First-principles data

Compound & Space group & System & Method & Remark & Result \\
\hline
the aqueous conversion of [Y(OH)(H2O)7]²⁺ (dodecahedral, singlet) to [Y(OH)(H2O)5]²⁺ (octahedral, singlet) & - & balanced by liquid water & r2SCAN-D4/SMD//B3LYP-D4 with no outer waters & not checked against measurements & standard Gibbs energy change at 25 °C 13.3 kJ/mol \\
hydroxylated monoclinic ZrO$_2$ ($\bar{1}$11) surface with a bridging OH density of 4.5 nm⁻² & - & reaction O-H* + Zr(NMe2)4 → O-Zr(NMe2)3* + HNMe2 (Zr(NMe2)4 = tetrakis(dimethylamido)zirconium) at a full inhibitor layer of (dimethylamino)trimethylsilane (bound by SiMe3(NMe2) + H* → SiC3H9* + C2H7N; 3.0 per nm²), less one molecule per cell,, in-plane cell area 1.33 nm², pressure of the gas 10 Pa & transition-state theory on ωB97M-V//r2SCAN+rVV10 & not checked against measurements; a higher saddle may lie on the way; an unconfirmed saddle; with estimated vibrations & Arrhenius activation energy of the reaction from the adsorbed state (250 °C) 0.57 eV; log10 of the rate constant of the reaction from the adsorbed state in s⁻¹ (250 °C) 7.5; log10 of the reverse rate constant in s⁻¹ (250 °C) 4.5; log10 of the reaction probability per collision (250 °C) -2.3 \\
asymmetric (2 $\bar{1}$ $\bar{3}$)/($\bar{3}$ 1 $\bar{1}$6) GB with 82° misorientation in Os$_2$Al$_3$-type Ru$_2$Al$_3$ & - & - & r²SCAN & - & excess volume per area 0.34 Å; shortest Al-Al distance 2.41 Å; shortest Al-Ru distance 2.31 Å; shortest Ru-Ru distance 2.67 Å \\
non-crystalline In-Ga oxide of metal composition In:Ga = 1:1 & - & 36 Ga atoms, quenched sample no. 1, free of defects & r2SCAN with semicore states & such values missed their lab check; a learned potential made the glass & mean size of the quadrupole coupling C_Q of ⁷¹Ga (over all) 17.6 MHz; mean size of the quadrupole coupling C_Q of ⁷¹Ga (over the 21 bonded to 4 O) 19.0 MHz; mean size of the quadrupole coupling C_Q of ⁷¹Ga (over the 13 bonded to 5 O) 15.3 MHz \\
monoclinic (P21/c) HfO2 with Al on 3.12% of the cation sites and Nb on 3.12% of the cation sites & - & stress-free, one quasi-random Hf30AlNbO64 cell & HSE06 on r2SCAN+rVV10 geometries & not checked against measurements & highest filled level relative to the polar Pca21 phase's (aligned at the anions) 0.02 eV; lowest empty level relative to the polar Pca21 phase's (aligned at the anions) -0.02 eV \\
gaseous GaCl2Br & - & - & PBE0-D3(BJ) & - & Ga-Cl distance (centre to ligand) 2.106 Å; Ga-Br distance (centre to ligand) 2.243 Å; intrinsic atomic orbital charge on the central Ga 0.77 e; Bader charge on the central Ga 1.55 e \\
ferroelectric orthorhombic HfO$_2$ & - & point defect Al$_{Hf}$, charge 0, spin 1/2, about C1 symmetry, nucleus: O with 1 Al at 1.97 Å and 2 Hf at 2.36 to 2.44 Å, with the most spin & r2SCAN on HSE06 geometries & a lower, rearranged state exists; the electron may be partly the host's own; in a test radical the isotropic part was over 25% off the all-electron value & isotropic ¹⁷O hyperfine coupling a -94.0 MHz; axial ¹⁷O hyperfine coupling b (A∥ = a + 2b) -113 MHz \\
2H-WSe$_2$ (P63/mmc) containing 2.0×10²¹ cm⁻³ substitutional Nb_W defects (12.5% of W sites) & - & bulk layered compound, periodic impurities in the neutral charge state, lattice vectors from r2SCAN+rVV10 before doping, SOC off & HSE06 on r2SCAN+rVV10 geometries & not checked against measurements & energy of the conduction valley at 0.25 of the way from K to H relative to the band edge (undoped host) 0.259 eV; change on doping in the energy of the conduction valley at 0.25 of the way from K to H relative to the band edge 0.052 eV; depth of the valence valley at K below the valence band edge (undoped host) 0.192 eV; change on doping in the depth of the valence valley at K below the valence band edge 0.084 eV \\
dissociation of an isolated MoFCl$_4$ molecule into MoFCl$_3$ and Cl⁻ upon capture of a free electron & - & - & r2SCAN-D4//ωB97X-D3(BJ) & not checked against measurements & thermochemical threshold energy at 0 K -1.20 eV \\
HfAl & Cmcm, #63 & antisite mixing between the sublattices, LRO parameter 0.00, ordered = 1, random = 0 & GGA-PBEsol & the lattice partly rebuilt itself on relaxing; a cell changed shape, which a film might not allow & density 9.11 g/cm³; volume change from the perfect crystal with as many sites (uncertain by 0.5 points or more) 1.4 % \\
gas-phase reaction TaI5 + SiH4 → TaHI4 + SiH3I & - & - & PBE0-D3(BJ) & - & magnitude of the transition state's imaginary frequency 241 cm-1; Si-H distance in the transition state (breaking bond) 1.719 Å; Ta-I distance in the transition state (breaking bond) 2.939 Å; Ta-H distance in the transition state (forming bond) 1.824 Å; I-Si distance in the transition state (forming bond) 2.740 Å \\
the Ti-terminated C49 TiSi2(010) / 7 atomic planes of N-terminated rock-salt TiN(111) / Ti-terminated C49 TiSi2(010) junction & - & listed from the bottom up, matched at 3:5:3 surface cells, strained by up to 2.2%, close-packed rows parallel & r²SCAN & an idealized interface; a lower structure may exist & net Bader charge per area of the lower TiSi2 9.8 e/nm²; net Bader charge per area of the TiN -19.6 e/nm²; net Bader charge per area of the upper TiSi2 9.8 e/nm² \\
a-InGaZnO (In:Ga:Zn = 2:3:1) & - & Ga atom (bonded to 5 O; 2.85 Å from the defect) at an O vacancy holding one H (charge -1; as H on metal; the missing O was bonded to 1 In and 2 Ga; nearest metals Ga at 1.8 Å, Ga at 1.8 Å, In at 2.1 Å, Ga at 3.6 Å and Ga at 3.6 Å) & LAK on r2SCAN geometries & such values missed their lab check; a learned potential made the glass; it may ionize in a larger cell; metals trap two of the electrons, and in HSE06 such forms are almost never as stable as charge +1 & quadrupole coupling C_Q of ⁷¹Ga 8.8 MHz \\
CH$_3$NCHCH(a) → CH$_3$NCHC(a) + H(a) on CoSi(100)-Co/Si & - & - & r2SCAN+rVV10//rev-vdW-DF2 & the same calculation in rev-vdW-DF2 missed its lab check; the barrier may be too low, as DFT didn't follow the whole path; the slab's lower magnetic state isn't used & activation barrier from the adsorbed reactant 0.54 eV \\
gas-phase reaction HfCl4 + cyclo[NHSiH2NHSiH2] → Hf(cyclo[NSiH2NHSiH2])Cl3 + HCl & - & second reactant: a molecular model of a silazane ring of two Si; surface modeled: silicon nitride & CCSD(T)//ωB97X-D3(BJ) & not checked against measurements; a structure keeps a stray imaginary mode & reaction enthalpy at 298 K 39.1 kJ/mol \\
gaseous BCl2(SMe2) & - & name: dichloro(dimethyl sulfide)boron & ωB97M-V//ωB97X-D3(BJ) & not checked against measurements & adiabatic ionization energy 5.47 eV \\
β-Si$_3$N$_4$ & - & point defect Nb$_{Si}$, defect charge of +1 & r²SCAN & such values missed their lab check; the frozen core may make Si's shifts 10 to 20% too large & initial-state Si 2p binding-energy shift from the perfect crystal (mean over 2 atoms 3.0 Å from the defect's centre, the lower in value of 2 sorts there) 0.49 eV; initial-state Si 2p binding-energy shift from the perfect crystal (one atom 3.0 Å from the defect's centre, the higher in value of 2 sorts there) 0.63 eV; initial-state Si 2p binding-energy shift from the perfect crystal (mean over 2 atoms 3.1 Å from the defect's centre) 0.59 eV; initial-state Si 2p binding-energy shift from the perfect crystal (one atom 3.2 Å from the defect's centre, the lower in value of 2 sorts there) 0.46 eV; initial-state Si 2p binding-energy shift from the perfect crystal (mean over 2 atoms 3.2 Å from the defect's centre, the higher in value of 2 sorts there) 0.59 eV \\
amorphous InGaZnO$_4$ (a-InGaZnO$_4$) & - & O atom (bonded to 2 In, 1 Ga and 1 Zn; 3.65 Å from the defect) at an O vacancy (charge +2; the missing O was bonded to 2 In and 2 Ga; nearest metals Ga at 2.2 Å, In at 2.3 Å, Ga at 2.3 Å, In at 2.7 Å and Zn at 3.0 Å) & r²SCAN & such values missed their lab check; a learned potential made the glass; includes a lasting rearrangement of the glass & quadrupole coupling C_Q of ¹⁷O -3.32 MHz; field-gradient asymmetry η 0.42 \\
1,3-CHD_ads → cyclo[CH$_2$CHCHCHCHCH]_ads + H_ads on the (111) facet of Ni & - & chd: 1,3-cyclohexadiene & harmonic transition-state theory on optB88-vdW//rev-vdW-DF2 & the same calculation in rev-vdW-DF2 missed its lab check on barriers & log10 of the forward rate constant in s⁻¹ (200 °C) 11.3; log10 of the forward rate constant in s⁻¹ (300 °C) 11.6; log10 of the forward rate constant in s⁻¹ (400 °C) 11.8; log10 of the backward rate constant in s⁻¹ (300 °C, per site at unit coverages) 6.6; log10 of the reaction probability per collision from the gas (300 °C) 0.0 \\
an isolated pair of neutral Rb and Mo atoms & - & lowest electronic state found, relative to the separate atoms & scalar-relativistic LDA & not checked against measurements & interaction energy (0.3 Å apart) 9596.5 eV; interaction energy (0.4 Å apart) 4516.9 eV; interaction energy (0.45 Å apart) 3265.5 eV; interaction energy (0.5 Å apart) 2329.3 eV; interaction energy (0.6 Å apart) 1270.4 eV; interaction energy (0.7 Å apart) 758.0 eV \\
Pt & Fm-3m & N migration by the interstitial mechanism, under 1 bar of N2, as if the solution stayed dilute and no compound formed & PBEsol + harmonic transition-state theory on rescaled r2SCAN geometries and vibrations & the same calculation in r2SCAN missed its lab check on diffusivities; run without spin, though r2SCAN would give the crystal moments & log10 of the permeability in atoms/(m s) (100 °C) -32.7; log10 of the permeability in atoms/(m s) (400 °C) -10.0; log10 of the permeability in atoms/(m s) (800 °C) 0.6 \\
the gas-phase reaction Si(OCH3)3(CH2CH2CH3) + cyclo[NHSiH2NHSiH2] → Si(OCH3)2(CH2CH2CH3)(cyclo[NSiH2NHSiH2]) + CH3OH & - & second reactant: a molecular model of a silazane ring of two Si; surface modeled: silicon nitride & transition-state theory with Eckart tunneling on r2SCAN-D4//ωB97X-D3(BJ) & not checked against measurements; a structure keeps a stray imaginary mode & log10 of the rate constant in cm³ molecule⁻¹ s⁻¹ (100 °C, high-pressure limit) -32.0; log10 of the rate constant in cm³ molecule⁻¹ s⁻¹ (200 °C, high-pressure limit) -28.8; log10 of the rate constant in cm³ molecule⁻¹ s⁻¹ (300 °C, high-pressure limit) -26.6; log10 of the rate constant in cm³ molecule⁻¹ s⁻¹ (400 °C, high-pressure limit) -25.0 \\
a-InGaZnO (In:Ga:Zn = 2:1:1) & - & Ga atom (bonded to 4 O; 3.65 Å from the defect) at an O vacancy (charge 0; the missing O was bonded to 3 In and 1 Ga; nearest metals In at 1.8 Å, Ga at 1.9 Å, In at 2.6 Å, In at 3.4 Å and In at 3.6 Å) & HSE06 on r2SCAN geometries & such values missed their lab check; a learned potential made the glass & quadrupole coupling C_Q of ⁷¹Ga 20.8 MHz \\
adsorbed H$_2$ on Ru(0001) (cyclopentadienyl precoverage 2.5 nm⁻²) & - & supercell area of 1.59 nm² & RPBE//rev-vdW-DF2 & the same calculation in rev-vdW-DF2 missed its lab check on clean surfaces; an adsorbed state may be short-lived & adsorption energy (negative if bound) -0.19 eV \\